Simulation summary

When CuTlAl (space group Fmmm) is calculated with PET-MAD-S 1.6 (machine-learned potential) (remark: doubtful: it relaxed to a cell whose proportions differ from the given one's by over 8%), the volume is 20.5 A^3/atom.